Relaxed structures from a DFT study of one impact of a neutral 15 eV Ar atom on GaN(0001), with three Cl for every four top Ga atoms; incident along the normal, aimed at a point 0.1 Å from the highest Ga atom, on a line that passes 1.78 Å from Cl 1.8 Å above the top and 1.85 Å from Cl 1.8 Å above the top

They can include metastable forms, forms that only their symmetry keeps from distorting, and reference structures, such as a clean host or a free molecule. Many lattices were held, and may come from another functional. Learned potentials proposed many of the starting structures, and made any amorphous part.

A slab after an impact (9 Cl, 72 Ga, 9 H and 72 N atoms), relaxed in r2SCAN with the first 33 atoms held:
162
Lattice="-5.5028 9.5311 0 -11.0056 0 0 0 0 30.7" pbc="T T F"
H -9.177 0.01 2
H -11.912 1.589 2
H -9.177 3.168 2
H -3.674 3.187 2
H -6.409 4.766 2
H -3.674 6.345 2
H -9.177 6.364 2
H -11.912 7.943 2
H -9.177 9.522 2
N -3.667 0.003 3.02
N -6.42 1.589 2.954
N -0.921 1.589 3.02
N -9.17 3.18 3.02
N -3.667 3.174 3.02
N -11.923 4.766 2.954
N -6.423 4.766 3.02
N -14.672 6.357 3.02
N -9.17 6.351 3.02
N -11.926 7.943 3.02
N -6.42 7.943 2.954
N -14.672 9.528 3.02
Ga -7.298 0.068 3.603
Ga -10.088 1.589 3.639
Ga -4.665 1.589 3.603
Ga -7.298 3.109 3.603
Ga -12.8 3.245 3.603
Ga -10.167 4.766 3.603
Ga -4.586 4.766 3.639
Ga -12.8 6.286 3.603
Ga -7.298 6.422 3.603
Ga -10.088 7.943 3.639
Ga -4.665 7.943 3.603
Ga -7.298 9.463 3.603
N -1.838 0.006 5.566
N -10.088 1.587 5.564
N -4.576 1.588 5.565
N -7.34 3.183 5.565
N -1.839 3.169 5.565
N -10.08 4.764 5.566
N -4.586 4.764 5.564
N -7.34 6.345 5.565
N -12.844 6.36 5.565
N -15.582 7.941 5.565
N -10.088 7.941 5.566
N -12.844 9.524 5.566
Ga -3.663 0.007 6.224
Ga -6.419 1.588 6.197
Ga -0.925 1.588 6.223
Ga -9.166 3.183 6.223
Ga -3.664 3.17 6.226
Ga -11.922 4.765 6.196
Ga -6.427 4.764 6.226
Ga -9.166 6.345 6.224
Ga -14.67 6.359 6.226
Ga -11.932 7.941 6.224
Ga -6.419 7.941 6.197
Ga -14.67 9.522 6.224
N -3.666 0 8.176
N -11.92 1.59 8.175
N -6.418 1.588 8.165
N -9.169 3.175 8.175
N -3.668 3.18 8.178
N -11.922 4.765 8.164
N -6.415 4.765 8.177
N -9.17 6.353 8.176
N -3.669 6.351 8.177
N -11.922 7.942 8.177
N -6.418 7.942 8.164
N -14.675 9.53 8.175
Ga -7.336 0.003 8.821
Ga -10.087 1.588 8.825
Ga -4.586 1.59 8.823
Ga -12.838 3.179 8.824
Ga -7.333 3.176 8.823
Ga -10.09 4.763 8.821
Ga -4.584 4.765 8.833
Ga -12.84 6.35 8.822
Ga -7.332 6.355 8.822
Ga -10.087 7.942 8.818
Ga -4.587 7.94 8.824
Ga -7.332 9.529 8.821
N -7.344 0.005 10.775
N -1.824 0.002 10.776
N -10.088 1.587 10.776
N -4.584 1.595 10.775
N -7.331 3.18 10.777
N -1.841 3.179 10.778
N -10.091 4.757 10.775
N -4.586 4.764 10.793
N -12.845 6.352 10.776
N -7.332 6.35 10.776
N -10.087 7.944 10.764
N -4.585 7.935 10.779
Ga -3.665 0.004 11.4
Ga -11.92 1.6 11.424
Ga -6.417 1.592 11.419
Ga -9.162 3.169 11.422
Ga -3.668 3.179 11.448
Ga -11.928 4.765 11.421
Ga -6.419 4.764 11.446
Ga -9.17 6.351 11.399
Ga -3.67 6.352 11.447
Ga -11.924 7.943 11.399
Ga -6.417 7.938 11.426
Ga -14.686 9.526 11.424
N -3.658 0.002 13.347
N -9.176 6.345 13.344
N -11.93 7.95 13.345
N -11.918 1.623 13.375
N -6.413 1.592 13.376
N -9.146 3.157 13.374
N -3.669 3.179 13.402
N -11.93 4.773 13.376
N -6.421 4.766 13.4
N -3.669 6.355 13.401
N -6.422 7.937 13.38
N -14.706 9.519 13.375
Ga -7.359 0.004 13.977
Ga -1.82 0.021 13.985
Ga -10.089 1.59 14.049
Ga -4.575 1.577 14.029
Ga -10.082 4.745 13.978
Ga -12.836 6.371 14.031
Ga -7.355 6.351 14.027
Ga -10.089 7.943 13.959
Ga -12.844 3.195 14.061
Ga -7.322 3.173 14.06
Ga -4.587 4.768 14.066
Ga -4.598 7.93 14.063
N -7.41 0.01 15.914
N -1.789 0.06 15.92
N -10.061 4.695 15.914
N -10.087 7.94 15.912
N -4.536 1.535 15.981
N -10.089 1.588 15.998
N -7.263 3.147 16.048
N -4.586 4.766 16.01
N -7.41 6.337 15.98
N -12.82 6.429 15.983
N -12.85 3.26 16.051
N -4.651 7.893 16.051
Ga -6.37 1.504 16.594
Ga -11.876 4.857 16.598
Ga -9.253 6.328 16.577
Ga -6.521 7.939 16.596
Ga -11.899 8.025 16.578
Ga -9.115 9.471 16.581
Ga -11.914 1.643 16.663
Ga -9.133 3.144 16.66
Ga -3.687 3.178 16.703
Ga -6.41 4.782 16.702
Ga -3.661 6.339 16.708
Ga -14.722 9.514 16.66
Cl -10.695 6 18.446
Cl -8.104 8.384 18.444
Cl -11.459 9.436 18.446
Cl -6.365 5.565 18.744
Cl -14.006 5.908 18.749
Cl -12.058 1.904 18.807
Cl -4.375 2.824 18.75
Cl -8.819 3.141 18.803
Cl -14.864 9.248 18.802
